Computed values

According to rev-vdW-DF2//r2SCAN+rVV10, the reaction Ni* + 2 Cl* + NH3(g) → NiCl2(NH3)(g) at the added Ni atom (originally bonded to 4 Cl) on NiCl2(10-14) with one added NiCl2 unit (1.44 nm² cell) (remark: not checked against measurements) has a net reaction energy per atom removed of 0.00 eV.

According to ωB97M-V//r2SCAN+rVV10, the reaction Al* + 3 F* + 3 HCl(g) → Al vacancy + AlCl3(g) + 3 HF(g) at a top Al atom (originally bonded to 5 F) on α-AlF3 (11-20) surface (1.39 nm² surface cell) (remark: r2SCAN+rVV10 missed its lab check on which materials etch) has a net reaction energy per atom removed of 4.71 eV.

According to RPBE//r2SCAN+rVV10, the reaction Al* + 3 F* + 2 pyridine(g) → Al vacancy + AlF3(py)2(g) (py = pyridine) at a top Al atom (originally bonded to 3 F and 3 O) on surface-fluorinated α-Al2O3(0001), 10.2 F nm⁻² (after surface restructuring, in a cell of 1.37 nm²) (remark: not checked against measurements; the starting site has a lower form; the surface has many rebuilt forms, and lower ones may exist) has a net reaction energy per atom removed of 0.91 eV.

According to HSE06-D3(BJ)//r2SCAN+rVV10, the etch reaction 1/2 In2O3(s) + 3 HCl(g) + CH3CN(g) → InCl3(CH3CN)(g) + 1.5 H2O(g) of bulk In2O3 (space group Ia-3) (remark: only r2SCAN+rVV10 has a lab check's verdict; the last uptake includes an O atom's return to its site) has a net reaction energy per atom removed of -1.23 eV.

At the HSE06-D3(BJ)//r2SCAN+rVV10 level, the reaction Hf* + 4 Cl* + 2 HCOOH(g) → Hf vacancy + HfCl2(HCOO)2(g) + 2 HCl(g) at a top Hf atom (originally bonded to 4 O and 3 Cl) on chlorinated monoclinic HfO2(-111), with 9.2 Cl per nm² (1.31 nm² cell) (remark: r2SCAN+rVV10 missed its lab check on which materials etch; includes the strain of a crowded layer; may include a rearrangement of the surface) shows a net reaction energy per atom removed of 2.05 eV.

According to ωB97M-V//r2SCAN+rVV10, the reaction Hf* + 4 F* + 4 Zn(C2H5)2(g) → Hf vacancy + Hf(C2H5)4(g) + 4 ZnF(C2H5)(g) at a top Hf atom (originally bonded to 6 F) on HfF4 (100) surface (1.52 nm² surface cell) (remark: r2SCAN+rVV10 missed its lab check on which materials etch) has a net reaction energy per atom removed of 8.58 eV.

According to HSE06-D3(BJ)//r2SCAN+rVV10, the reaction Zr* + 4 F* + 2 Hacac(g) → Zr vacancy + ZrF2(acac)2(g) + 2 HF(g) at a top Zr atom (originally bonded to 6 F) on β-ZrF4(-111) surface (1.80 nm² surface cell) (remark: r2SCAN+rVV10 missed its lab check on which materials etch) has a net reaction energy per atom removed of 1.99 eV.

According to HSE06-D3(BJ)//r2SCAN+rVV10, the etch reaction GaF3(s) + 2 HCl(g) → GaFCl2(g) + 2 HF(g) of GaF3(s) (space group R-3c) (remark: only r2SCAN+rVV10 has a lab check's verdict) has a net reaction energy per atom removed of 1.61 eV.

At the ωB97M-V//r2SCAN+rVV10 level, the etch reaction MgF2(s) + 2 CO(g) → MgF2(CO)2(g) of MgF2(s) (space group P42/mnm) (remark: only r2SCAN+rVV10 has a lab check's verdict) shows a net reaction energy per atom removed of 3.41 eV.

At the ωB97M-V//r2SCAN+rVV10 level, the reaction Zr* + 4 F* + 2 H2(g) → Zr vacancy + ZrH2F2(g) + 2 HF(g) at a top Zr atom (originally bonded to already come out onto the surface, 6.4 Å from its site, and has 6 F) on F-covered monoclinic ZrO2(-111), 18.0 F atoms/nm² (after surface restructuring, in a cell of 1.33 nm²) (remark: r2SCAN+rVV10 missed its lab check on which materials etch; the surface has many rebuilt forms, and lower ones may exist; the surface is metastable, as it has a lower form) shows a net reaction energy per atom removed of 6.90 eV.

According to rev-vdW-DF2//r2SCAN+rVV10, the reaction Ga* + 3 F* + HI(g) → Ga vacancy + GaF2I(g) + HF(g) at a top Ga atom (originally bonded to 3 F and 2 O) on fluorinated β-Ga2O3 (010) surface with an F coverage of 11.6 nm⁻² (1.37 nm² surface cell) (remark: r2SCAN+rVV10 missed its lab check on which materials etch; the surface is metastable, as it has a lower form) has a net reaction energy per atom removed of 3.35 eV.

According to r2SCAN+rVV10, the reaction Hf* + 4 F* + SiH4(g) → Hf vacancy + HfHF3(g) + SiH3F(g) at a top Hf atom (originally bonded to 6 F) on HfF4 (100) surface (1.52 nm² surface cell) (remark: this method missed its lab check on which materials etch) has a net reaction energy per atom removed of 4.65 eV.

At the HSE06-D3(BJ)//r2SCAN+rVV10 level, the reaction La* + 3 F* + 3 HNMe2(g) → La vacancy + La(NMe2)3(g) + 3 HF(g) at a top La atom (originally bonded to 9 F) on LaF3 (0001) surface (1.33 nm² surface cell) (remark: r2SCAN+rVV10 missed its lab check on which materials etch) shows a net reaction energy per atom removed of 10.22 eV.

At the RPBE//r2SCAN+rVV10 level, the etch reaction ZnF2(s) + 2 NH3(g) → ZnF2(NH3)2(g) of ZnF2(s) (space group P42/mnm) (remark: only r2SCAN+rVV10 has a lab check's verdict) shows a net reaction energy per atom removed of 0.10 eV.

At the ωB97M-V//r2SCAN+rVV10 level, the reaction In* + 3 F* + 3 Hhfac(g) → In vacancy + In(hfac)3(g) + 3 HF(g) at a top In atom (originally bonded to 6 F) on InF3(01-12) (1.17 nm² cell) (remark: r2SCAN+rVV10 missed its lab check on which materials etch) shows a net reaction energy per atom removed of 2.83 eV.

At the r2SCAN+rVV10 level, the etch reaction Cu(s) + Hacac(g) → Cu(acac)(g) + 0.5 H2(g) of Cu bulk crystal (space group Fm-3m) shows a net reaction energy per atom removed of 2.53 eV.